r2SCAN meta-GGA gives Pb₂TmNa [P4/mmm, no. 123] a formation energy of -0.41 eV/atom.

an independent-particle absorption spectrum (r²SCAN+rVV10, shifted to HSE06's gap) gives RbBrCl4 [C2/m] a birefringence at 589 nm of 0.776, a refractive index at 589 nm of 2.02 and a calculated height of the onset of absorption above the band gap of 0.29 eV.

r2SCAN meta-GGA gives KAg3O2 [Ibam] a formation energy of -0.51 eV/atom.

Measurements on ZrSi2 (orthorhombic, Cmcm) find a formation enthalpy of -159.4 kJ/mol (298 K). r2SCAN meta-GGA predicts that ZrSi₂ [Fddd, no. 70] has a formation energy of -0.53 eV/atom.

r²SCAN, averaged at 300 K gives AgKO [Cmme, no. 67] a mean hole mass of 0.96 mₑ.

a calculation of effective masses (r²SCAN on HSE06's structure, without spin-orbit coupling) predicts that rutile SnO₂ (remark: or more) has an electrons' distance to the next band at their edge of 5.00 eV.

Boltzmann transport with scattering in proportion to the density of states (r²SCAN's bands fitted to HSE06's, with spin-orbit coupling) gives Li2PdH4 [I4/mmm] a Seebeck coefficient with 10²¹ holes per cm³ at 600 K, with scattering in proportion to the density of states of 118 μV/K.

a calculation of effective masses (r²SCAN on HSE06's structure, without spin-orbit coupling) gives Al₂InN₃ [Cmc2₁, no. 36] a hole mass in the lightest direction of 0.84 mₑ, a hole mass in the heaviest direction of 2.92 mₑ, a holes' distance to the next band at their edge of 0.07 eV, a least vertical distance from the electrons' band to the next, near its edge, in r2SCAN of 2.33 eV and a holes' least distance to the next band, among the states near their edge of 0.00 eV.

DFT (PBE) gives In₆Te₂Se₇ [P31m, no. 157] a density-of-states mass of the holes of 7.57 mₑ, a holes' distance to the next band at their edge of 0.00 eV, a holes' least distance to the next band, among the states near their edge of 0.00 eV and a mean hole mass within the layers of 1.14 mₑ.

Measurements on Mg2Tl (Fe2P type, P-62m) find a density of 6.05 g/cm³ (powder, X-ray density). r2SCAN meta-GGA predicts that Mg2Tl [I41/amd] has a density of 6.09 g/cm³, an energy above competing phases of 26 meV/atom, a cohesive energy of 1.87 eV/atom and a states at Fermi level of 0.35 per eV per atom.

r2SCAN meta-GGA gives CaMgTl2 [Fm-3m] a density of 7.59 g/cm³, an energy above competing phases of -28 meV/atom, a cohesive energy of 2.32 eV/atom and a states at Fermi level of 0.20 per eV per atom.

PBEsol, harmonic gives CaCdN [P4/nmm] a lowest optical phonon at Γ (negative if imaginary) by PBEsol of 72 cm⁻¹, a highest phonon at Γ without the LO shift by PBEsol of 524 cm⁻¹, a lowest phonon among the waves that double the cell (negative if imaginary) by PBEsol of 49 cm⁻¹, a most imaginary phonon (negative, or 0 if there is none) by PBEsol of 0 cm⁻¹, a top of the phonon spectrum by PBEsol of 524 cm⁻¹ and a mean phonon frequency by PBEsol of 229 cm⁻¹.

r²SCAN+rVV10 predicts that LaCaNaH₆ [P6̄, no. 174] has a formation energy of -0.60 eV/atom.

r²SCAN with independent particles and HSE06's gap, where absorption reaches 1 per μm predicts that PdK₂C₂ [Immm, no. 71] (gap: HSE06, wavelength: 589, thickness: 500) has a photon energy at which absorption reaches 1 per μm of 2.11 eV.

r2SCAN meta-GGA gives ZnPtLa₄ [Pmn2₁, no. 31] a density of 7.64 g/cm³, an energy above competing phases of 33 meV/atom, a cohesive energy of 4.37 eV/atom and a states at Fermi level of 1.03 per eV per atom.

r2SCAN meta-GGA gives Zn₂BeNi₂ [I4/mmm, no. 139] a phonon-limited resistivity at 300 K along the best direction in r2SCAN of 4.64 μΩ cm, a ratio of the highest to the lowest resistivity by direction in r2SCAN of 1.38, a phonon-limited resistivity at 77 K by Ziman's formula in r2SCAN of 0.75 μΩ cm, a rise of the phonon-limited resistivity with temperature at 300 K of 0.38 % per K, a Drude lifetime of the electrons at 300 K in r2SCAN of 20.6 fs and a plasma energy in r2SCAN of 6.47 eV.

DFT (PBEsol) gives Al₁₁Mo [P3̄1m, no. 162] a mean linear thermal expansion at 300 K in the full quasi-harmonic approximation by PBEsol of 17.9 10⁻⁶/K and a share of the other modes' expansion at 300 K that stiffening modes cancel, by PBEsol of 0.0 %.

an independent-particle absorption spectrum (r²SCAN+rVV10, shifted to HSE06's gap) predicts that Be₂MgCl₆ [C2, no. 5] (gap: HSE06, wavelength: 589, thickness: 500) has a calculated height of the onset of absorption above the band gap of 0.14 eV, a spread of the onset of absorption between polarisations of 0.15 eV, an absorption coefficient at 589 nm of 0.00 per μm, a limiting solar efficiency of a film 500 nm thick of 0.0 %, a refractive index at 589 nm of 1.70 and a birefringence at 589 nm of 0.008.

r²SCAN+U predicts that CrCa₂SbO₆ [P2₁/c, no. 14] has a density of 5.06 g/cm³ and an energy above competing phases of -13 meV/atom.

Measurements on AgCl (Fm-3m) find a density of 5.57 g/cm³ (NaCl type) and a cohesive energy of 127.5 kcal/mol (NaCl type). r2SCAN meta-GGA gives rock-salt AgCl [Fm-3m] a density of 5.58 g/cm³, an energy above competing phases of -160 meV/atom and a cohesive energy of 2.73 eV/atom.

HSE06 hybrid DFT gives TiThBr₈ [P4̄3m, no. 215] a calculated least direct gap of 3.76 eV.

Experiment gives WSe2 (P63/mmc) a band gap of 1.2 eV (n-type). HSE06 hybrid DFT predicts that 2H-WSe₂ has a calculated band gap of 1.53 eV.

HSE06 hybrid DFT gives SeBr₂Cl₂ [I4̄2m, no. 121] a calculated least direct gap of 3.37 eV.

r²SCAN, for the best-conducting or the mean polarisation gives CsCl-type CaHg [Pm-3m] an energy of the lowest plasmon for the best-conducting or the mean polarisation of 6.83 eV.

Measurements on HgBr2 (Cmc21) find a band gap of 3.5 eV (end member of Hg(BrxI1-x)2). HSE06 hybrid DFT predicts that HgBr2 [P-3m1] has a calculated least direct gap of 2.81 eV.

r²SCAN+rVV10 predicts that WAg₂S₄ [I4̄2m, no. 121] has a density-of-states mass of the electrons of 2.88 mₑ, an electron mass in the lightest direction of 1.33 mₑ, an electron mass in the heaviest direction of 2.65 mₑ, an electrons' distance to the next band at their edge of 0.02 eV, a density-of-states mass of the holes of 3.32 mₑ and a hole mass in the lightest direction of 0.78 mₑ.

In experiments on AgI (F-43m), the density is 5.67 g/cm³ (miersite, calculated from X-ray cell). In experiments on AgI (phase not stated), the cohesive energy is 109 kcal/mol. r²SCAN+rVV10 gives zinc-blende AgI a density of 5.63 g/cm³, an energy above competing phases of 22 meV/atom and a cohesive energy of 2.56 eV/atom.

r²SCAN, of the electrons alone, at long wavelengths gives AlNaF₄ [P2₁/m, no. 11] a refractive index of 1.375 and a birefringence of 0.010.

Boltzmann equation in r²SCAN predicts that Li3PO4 [Pnma] has a share of the lattice thermal conductivity that is tunnelling between modes at 300 K by the Boltzmann equation in r2SCAN of 5 %, a mean lattice thermal conductivity in r2SCAN at 300 K of 12.52 W/(m K), a ratio of the best direction's lattice thermal conductivity to the worst's at 300 K by the Boltzmann equation in r2SCAN of 1.28, a lattice thermal conductivity in its worst direction at 300 K by the Boltzmann equation in r2SCAN of 10.60 W/(m K) and a mean width of the phonons, as a share of their frequency, at 300 K by the Boltzmann equation in r2SCAN of 1.6 %.

linear response in PBEsol gives Bi₄Ba₃Li₄ [Immm, no. 71] an electron-phonon coupling λ of 0.20.

a calculation of effective masses (r²SCAN on HSE06's structure, without spin-orbit coupling) gives Cd₃LiKO₄ [Cm, no. 8] a mean hole mass of 3.04 mₑ, a density-of-states mass of the electrons of 0.28 mₑ, an electron mass in the lightest direction of 0.27 mₑ, an electron mass in the heaviest direction of 0.31 mₑ, an electrons' distance to the next band at their edge of 3.91 eV and a density-of-states mass of the holes of 4.02 mₑ.

r²SCAN+rVV10 gives 3R-Lu₂CCl₂ a holes' distance to the next band at their edge of 0.00 eV, an electrons' least distance to the next band, among the states near their edge of 3.45 eV, a holes' least distance to the next band, among the states near their edge of 0.00 eV, a distance from the electrons' edge to the other spin's of 0.00 eV, a distance from the holes' edge to the other spin's of 0.00 eV and a mean electron mass within the layers of 0.34 mₑ.